Computed values

- SrZrSe3 (Pnma), (001) surface, ending in Se over Sr: r2SCAN+rVV10 outer atoms move out from slab middle (Se) -0.03 Å
- alpha-Zr$_{5}$Si$_{4}$(100) surface, terminated by Si over a half-occupied layer of Zr and Zr$_{2}$Si: r2SCAN outer atoms move out from slab middle (Si) -0.03 Å